Simulation summary

According to DFT-r2SCAN, Cs2LaScCd2S6 (space group Amm2, No. 38) (superlattice with a 2 + 2 repeat) has a mean Sc–neighbor distance (6 nearest neighbors) of 2.705 Å.